Crystal & Symmetry & System & Theory & Remark & Result \\
\hline
Hf3TaRu4 & P4/mmm & - & HSE06 hybrid DFT & - & density of states within about 0.4 eV of the Fermi level 0.421 states/eV per atom \\
6H-BaFeO3 & P63/mmc & - & DFT-LDA & - & density of states within about 0.4 eV of the Fermi level 0.308 states/eV per atom; spin polarisation near the Fermi level -34.32 %; largest spin moment on one atom 3.448 μB \\
NiAs-type TiSe & - & Fe_{Ti} defect, 1 in 18 & r2SCAN meta-GGA & - & mean distance from the doped site to its 6 nearest neighbours 2.596 Å \\
Fr₂AsCl₅ & I4mm, #107 & Va_{Cl}× defect (site 1 of 2), 32-atom cell, from the pure elements & r2SCAN meta-GGA & - & formation energy 2.10 eV \\
Ti₂Ir₂Sn & P4/mbm, #127 & Va_{Sn}× defect, 30-atom cell & PBEsol+DMFT & - & largest lasting moment of a d shell in the paramagnet 0.099 μB; largest instantaneous moment of a d shell 1.569 μB \\
YPt₂GaGe & P4/nmm, #129 & - & HISS & - & calculated band gap 0.00 eV \\
MgVRu₂ & P4/mmm, #123 & - & DFT (PBEsol) & - & elastic constant C13 119.2 GPa; elastic constant C33 223.4 GPa; elastic constant C44 77.91 GPa; Poisson's ratio (Hill average) 0.295; longitudinal speed of sound in a polycrystal 5.940 km/s; transverse speed of sound in a polycrystal 3.201 km/s \\
CoO8Cl2 & - & Br substituting for Cl in a sheet, 1 in 6 & HSE06 hybrid DFT & doubtful & ionization potential 9.34 eV \\
ZnMg₃S₄ & Fmm2, #42 & - & DFT (PBEsol) & - & volume 21.7 Å³ per atom \\
Ba₂Pd₄AuSn₃ & P4̄m2, #115 & Si_{Sn} defect (5-fold site), 8.33% Si & r2SCAN meta-GGA & - & lattice constant a 4.693 Å; lattice constant c 10.79 Å; mean distance from the doped site to its 5 nearest neighbours 2.409 Å; change in volume per atom -1.429 % \\
scheelite-type BaWO₄ & I4₁/a, #88 & (001) facet, 12.5 Å film & rSCAN & - & electron affinity 2.29 eV \\
Cd₈Se₃Te₅ & Cm, #8 & Va_{Te}× defect (site 1 of 3), 32-atom cell & DD-PBE0 & - & calculated widest gap near the Fermi level 1.478 eV; calculated gap between filled and empty levels 1.478 eV \\
CdI2-type SiS₂ & - & Nb_{Si} defect, 11.1% Nb & r2SCAN+D3(BJ) & - & lattice constant a 3.315 Å; lattice constant c 5.848 Å; mean distance from the doped site to its 6 nearest neighbours 2.452 Å; change in volume per atom 2.435 % \\
HfZrTi₃N₅ & I4mm, #107 & - & PET-OMAD-S (machine-learned potential) & - & elastic constant C44 114.2 GPa; Poisson's ratio (Hill average) 0.257 \\
Pt3TeS4Se & R3 & sheet, 1 layer & r2SCAN+D3(BJ) & - & cleavage energy 0.47 J/m² \\
Ca3Mg2Al & P2/m & neutral Mg vacancy (next to 8 Ca and 6 Mg), 48-atom cell & rMS-RPBEl & - & density of states within about 0.4 eV of the Fermi level 0.663 states/eV per atom \\